Al1 C1 N2 Ti4 in P6₃/mmc by LDA -> mean density of states in a window of roughly ±0.4 eV centred on E_F 0.429 states/eV per atom
B1 La1 N1 Pt1 in P4/nmm, point defect Zr(La), site fraction 1/8 by r2SCAN+SOC -> mean density of states in a window of roughly ±0.4 eV centred on E_F 0.283 states/eV per atom
MnPd4Zn3 in Pmmm by r2SCAN+SOC -> mean density of states in a window of roughly ±0.4 eV centred on E_F 0.254 states/eV per atom, maximum site-projected spin moment 4.166 μB, highest atom-resolved orbital moment m_L in absolute value 0.012 μB
alpha′-Ag₃In, vanadium-on-silver substitution, site fraction 1/24 by PBEsol -> mean density of states in a window of roughly ±0.4 eV centred on E_F 0.375 states/eV per atom, spin polarisation in the vicinity of the Fermi level 10.51 %, total spin magnetic moment of the cell 2.098 μB, maximum site-projected spin moment 2.264 μB
In3 Ti5 in P6₃/mcm by HSE06 -> mean density of states in a window of roughly ±0.4 eV centred on E_F 0.753 states/eV per atom
In2Al in Fddd, neutral Al interstitial, 36-atom cell by HSE06 -> mean density of states in a window of roughly ±0.4 eV centred on E_F 0.382 states/eV per atom
Cd2 Mg1 Se5 Sn2 in Cm by vdW-DF -> mean density of states in a window of roughly ±0.4 eV centred on E_F 0.054 states/eV per atom
Ti2Rh3Cu in P-3m1, neutral Rh vacancy (next to 3 Cu, 6 Rh and 5 Ti), 36-atom cell by r²SCAN -> mean density of states in a window of roughly ±0.4 eV centred on E_F 0.428 states/eV per atom
K1 La1 O6 Ta2 in Fm-3m, point defect F(O), 16.7% F doping by PBEsol -> mean density of states in a window of roughly ±0.4 eV centred on E_F 0.333 states/eV per atom
As1 B2 Nb5 in Fmmm, point defect Va(Nb)× (3-fold site), supercell of 32 atoms by r2SCAN+D3(BJ) -> mean density of states in a window of roughly ±0.4 eV centred on E_F 0.364 states/eV per atom
BaSr4Ca4 in I4/mmm by r2SCAN+SOC -> mean density of states in a window of roughly ±0.4 eV centred on E_F 1.201 states/eV per atom
Ni7 Sn8 in P2/m by BEEF-vdW -> mean density of states in a window of roughly ±0.4 eV centred on E_F 0.423 states/eV per atom
TiAl3-type VPd₃, point defect Ag(Pd) (site 1 of 2), site fraction 1/24 by HSE12s -> mean density of states in a window of roughly ±0.4 eV centred on E_F 0.405 states/eV per atom, spin polarisation in the vicinity of the Fermi level 3.25 %, maximum site-projected spin moment 2.212 μB
As1 Au3 Ba2 Sn4 in P-4m2, point defect Va(Sn)× (site 2 of 3), supercell of 30 atoms by PBEsol -> mean density of states in a window of roughly ±0.4 eV centred on E_F 0.407 states/eV per atom
N4 Nb2 Ta1 V1 in P-6m2, point defect Cr(V), site fraction 1/4 by PBEsol -> mean density of states in a window of roughly ±0.4 eV centred on E_F 0.176 states/eV per atom
SrRu2Ge2 in I4/mmm by HSEsol -> mean density of states in a window of roughly ±0.4 eV centred on E_F 0.214 states/eV per atom
TaMoCuAl8 in Cm, neutral Cu-on-Al antisite (next to 8 Al, 1 Mo and 3 Ta), 33-atom cell by HSE06 -> mean density of states in a window of roughly ±0.4 eV centred on E_F 0.202 states/eV per atom
ordered PuAs₀.₅P₀.₅ in P4/mmm by HSE06 -> mean density of states in a window of roughly ±0.4 eV centred on E_F 0.510 states/eV per atom, spin polarisation in the vicinity of the Fermi level 87.53 %, maximum site-projected spin moment 4.663 μB
Ag3 Al4 Ga1 La2 in P-4m2, point defect Al(La)×, supercell of 30 atoms by SCAN+rVV10 -> mean density of states in a window of roughly ±0.4 eV centred on E_F 0.421 states/eV per atom
Ge3 Ru4 Ti1 in Pmmm by mBEEF -> mean density of states in a window of roughly ±0.4 eV centred on E_F 0.183 states/eV per atom
Ir1 Rh3 Ta12 in Fm-3 by PBEsol -> mean density of states in a window of roughly ±0.4 eV centred on E_F 0.638 states/eV per atom, energy relative to the composition-weighted average of Ta₃Ir and Ta₃Rh in their Pm-3n forms 0.185 meV/atom
C7 Hf4 Nb2 Ti1 in Imm2, point defect Zr(Nb) (site 1 of 2), site fraction 1/4 by r²SCAN -> mean density of states in a window of roughly ±0.4 eV centred on E_F 0.205 states/eV per atom
Pd7ZnSb2As2 in C2/m, In substituting for Zn, 1 in 4 by r²SCAN -> mean density of states in a window of roughly ±0.4 eV centred on E_F 0.409 states/eV per atom
Ir2 Mg3 Ru2 Sc1 Zn4 in Cm by r²SCAN -> mean density of states in a window of roughly ±0.4 eV centred on E_F 0.488 states/eV per atom, energy relative to the composition-weighted average of Mg₂RuIrZn₂ and Sc₂RuIrZn₂ in their Amm2 forms -19.27 meV/atom
Au1 In2 Na3 in Fd-3m, point defect Inᵢ×, supercell of 24 atoms by r²SCAN -> mean density of states in a window of roughly ±0.4 eV centred on E_F 0.318 states/eV per atom
Au2 Ta1 in Cmmm by PBEsol -> mean density of states in a window of roughly ±0.4 eV centred on E_F 0.351 states/eV per atom, G_Hill 72.70 GPa, E_Hill 196.3 GPa, VRH Poisson's ratio 0.350, longitudinal wave velocity of the polycrystalline aggregate 4.077 km s⁻¹, isotropic aggregate V_S 1.959 km s⁻¹
Ca1 Mg8 Rh4 in C2/m, point defect Rhᵢ×, supercell of 26 atoms by HSE06 -> mean density of states in a window of roughly ±0.4 eV centred on E_F 0.340 states/eV per atom
Pt4AgTe8 in I-4m2, Cl substituting for Te (4-fold site), 1 in 16 by PBEsol -> mean density of states in a window of roughly ±0.4 eV centred on E_F 0.392 states/eV per atom
ordered Sn₀.₁₈₇₅Ge₀.₈₁₂₅ in Cm, point defect Va(Ge)× (site 6 of 13), supercell of 48 atoms by PBEsol -> mean density of states in a window of roughly ±0.4 eV centred on E_F 0.185 states/eV per atom
Ni4 Pd3 Pt1 in C2/m, point defect Au(Pd) (next to 8 Ni and 4 Pd), site fraction 1/12 by PBEsol (remark: doubtful: it relaxed to a cell whose proportions differ from the given one's by over 8%) -> mean density of states in a window of roughly ±0.4 eV centred on E_F 1.503 states/eV per atom, spin polarisation in the vicinity of the Fermi level -49.89 %, total spin magnetic moment of the cell 16.23 μB, maximum site-projected spin moment 0.760 μB
Al2 Cr1 Cu1 in P4/mmm, point defect Mn(Cr), site fraction 1/8 by HSE06 -> mean density of states in a window of roughly ±0.4 eV centred on E_F 0.286 states/eV per atom, spin polarisation in the vicinity of the Fermi level 1.51 %, maximum site-projected spin moment 3.638 μB
Ca1 Cu6 Mg6 in P6/mmm by HSE12 -> mean density of states in a window of roughly ±0.4 eV centred on E_F 0.317 states/eV per atom